HgMnF6 [C2/m]; LDA; mean electron effective mass 1.45 electron masses
Cu2HgSiSeS2Te [Cm]; r2SCAN+D3(BJ)+SOC (remark: doubtful); mean electron effective mass 0.24 electron masses
YBiO4 [I41/amd], -2.4% biaxial strain in the (001) plane; PBEsol; mean electron effective mass 0.23 electron masses
KYbBr3 [Pm-3m], +0.75% (111) biaxial strain; HSE06; mean electron effective mass 0.37 electron masses
Mg2Sn2PAs3 [Pm]; mBJ (remark: doubtful: the gap is so narrow that the bands may be inverted); mean electron effective mass 0.09 electron masses
Rb2GeClBr3 [Immm]; r2SCAN; mean electron effective mass 0.18 electron masses
Au3NbS3Se [R3m], on the lattice of Ag3NbS3Se; PBEsol; mean electron effective mass 0.23 electron masses
Pb4MnSe2Te3 [I4mm]; r2SCAN (remark: not the ground state); mean electron effective mass 0.31 electron masses
Rb2AgCoCl6 [P-3m1]; WC; mean electron effective mass 1.78 electron masses
C5H4N2O2 [P2_1/m], at 1 GPa; HISS; mean electron effective mass 2.38 electron masses
Mg5SSe4 [Immm]; PBEsol (remark: doubtful); mean electron effective mass 0.29 electron masses
C5H13N3O3 [P-1], -1% biaxial strain in the (001) plane; r2SCAN+rVV10 (remark: doubtful); mean electron effective mass 6.51 electron masses
H3Se2 [P1], at 4 GPa; r2SCAN; mean electron effective mass 0.32 electron masses
diniobium pentoxide (Nb2O5) [C2/m], +2.25% shear deformation between [100] and [010]; LMBJ; mean electron effective mass 0.89 electron masses [observed: Nb2O5 (α): electron mass = 4 m_e (oxygen-deficient, n-type, Seebeck effect)]
FrRb2TaTe4 [P-42c], P222 order with 33% unlike pairs; PBEsol; mean electron effective mass 0.77 electron masses
AsInPbCl6 [P312]; r2SCAN (remark: doubtful); mean electron effective mass 0.78 electron masses
Al4SnGeTe2 [I-4], +2.4% [110] uniaxial strain, lateral dimensions fixed; r2SCAN; mean electron effective mass 0.20 electron masses
HfZr3O8 [P1]; PBEsol; mean electron effective mass 1.81 electron masses
C6H4BBrO2 [C2/c], -1.5% biaxial strain in the (001) plane; r2SCAN; mean electron effective mass 1.64 electron masses
C6H2F4O2 [P21/c], at 1.5 GPa; r2SCAN+D3(BJ); mean electron effective mass 0.60 electron masses
Bi4As4Se8TeS3 [Pm]; rev-vdW-DF2 (remark: doubtful: the gap is so narrow that the bands may be inverted); mean electron effective mass 0.13 electron masses
Sb4TeSe3Cl4 [P3m1], (0001) biaxial strain, ε∥ = -2.4%, ε⊥ = 0; r2SCAN+D3(BJ); mean electron effective mass 0.23 electron masses
Hg3GeO4 [P1]; r2SCAN+D3(BJ); mean electron effective mass 0.58 electron masses
InAlPAs [P3m1], +1.5% [1-100] uniaxial strain; r2SCAN+D3(BJ) (remark: doubtful); mean electron effective mass 0.37 electron masses